Formula; Case; Method; Remark; log10 of the reaction rate per free site in s⁻¹ from the gas phase at 1 Torr and 25 °C; log10 of the reaction rate per free site in s⁻¹ from the gas phase at 1 Torr and 250 °C; log10 of the reaction rate per free site in s⁻¹ from the gas phase at 1 Torr and 600 °C; Common logarithm of the rate coefficient in s⁻¹ for crossing the barrier from the adsorbed state at 25 °C; Common logarithm of the rate coefficient in s⁻¹ for crossing the barrier from the adsorbed state at 250 °C; Common logarithm of the rate coefficient in s⁻¹ for crossing the barrier from the adsorbed state at 600 °C
α-cristobalite SiO2(101) with 4.9 OCH3 per nm²; etch step (*O)3Si(OCH3) + HCl(g) → (*O)3SiCl + CH3OH(g) (HCl replacing OCH3), 1.63 nm² cell; transition-state theory on rev-vdW-DF2//r2SCAN+rVV10; r2SCAN+rVV10 missed its lab check on barriers; -15.9; -8.2; -4.0; -11.2; -1.4; 3.8